{"compound": "vacant Si site near the interface between a SiO2 overlayer and Si0.75Ge0.25(110) constrained to the in-plane lattice of Si", "system": "at a depth of 0.8 Å in the Si0.75Ge0.25 from interface 2, with 1 O + 3 Si as nearest neighbors", "method": "HSE06", "remark": "one site in one model; one charge is only metastable; includes a wider rearrangement of the stack; not converged with the cell's size; this method missed its lab check; includes rebonding", "ε_vert(-2→-1) − E_VBM(Si0.75Ge0.25) [eV]": 0.51, "relaxation energy after the vertical transition from charge -2 to -1 [eV]": 0.98, "total mass-weighted displacement, -1/-2 [amu^½ Å]": 14.7}
{"compound": "amorphous SiO2 with 4.1 OH per nm²", "system": "reaction O-H* + SiMe2Cl2 → O-SiMe2Cl* + HCl (first ligand exchange), 1.45 nm² cell", "method": "HSE06-D3(BJ)//r²SCAN+rVV10 with a CCSD(T) cluster correction", "remark": "not checked against measurements; one patch of a glass that a learned potential made", "reactant adsorption energy (negative if bound) [eV]": -0.89, "net energy change from isolated reactants to isolated products [eV]": -0.47, "energy change on going from infinitely separated reactants to surface-bound products, before any desorb [eV]": -0.72, "energy cost of releasing the product molecule from the surface into the gas phase [eV]": 0.25}
{"compound": "Si–Si bond breaking by HF attack on SiF3-SiH2SiH3 in water (cluster model for Si)", "system": "1 M etchant, 3 more waters treated explicitly, associative channel", "method": "LC-ωPBE-D3(BJ)/SMD//B3LYP-D4", "remark": "this method missed its lab check; the change with temperature is unreliable; B3LYP-D4 and ωB97M-V disagree, so the saddle may be misplaced", "decadic logarithm of the Eyring–Polanyi rate per bond in s⁻¹ at 80 °C with etchant at 1 mol dm⁻³": -5.0}
{"compound": "MoN", "space_group": "Pnma, #62", "system": "Ar(i) center, Ar replaces N and the displaced N goes off-lattice (lowest-energy site), 6 Mo/9 N neighbours, vs. Ar gas", "method": "r²SCAN", "remark": "not checked against measurements; the defect's cell may have distorted, which slightly raises its energy; the small cell strains the interstitial, raising its energy", "solution energy without ZPE correction [eV]": 12.70, "zero-point-corrected energy of solution ΔE_sol [eV]": 12.75}